BaCrAsO6 (space group P312) by r2SCAN+U => net magnetic moment μ 0.00 μB/atom
ScNi2Ir (space group P4/mmm) by r²SCAN => net magnetic moment μ 0.24 μB/atom
Ra2CoMoO6 (space group Fm-3m) by r2SCAN+U => net magnetic moment μ 0.00 μB/atom
Li2HgNiF6 (space group P21/c) by r2SCAN+U => net magnetic moment μ 0.00 μB/atom